Calculated properties

compound & space group & method & remark & ΔH_f [eV/atom] \\
\hline
Ru2Cu & I4/mmm & HSE06 & doubtful: it includes the strain energy of another functional's geometry & 0.24 \\
tetragonal CaLa2Zn3 & P4/mmm, #123 & HSE06 & - & -0.30 \\
tetragonal AgCdCuSiTe4 & I-4, #82 & r2SCAN & - & -0.23 \\
monoclinic CsH5K4 & C2/m, #12 & r²SCAN+D3(BJ) & doubtful: it includes the strain energy of another functional's geometry & -0.30 \\
hexagonal NSbV2 & P63/mmc, #194 & TPSS & - & -0.57 \\
monoclinic Al6NbNi4W & C2/m, #12 & PBEsol & - & -0.36 \\
rhombohedral Cd3MgSSe3 & R3m, #160 & PBEsol & - & -0.74 \\
rhombohedral Cu3Ni & R-3m, #166 & r2SCAN & - & 0.07 \\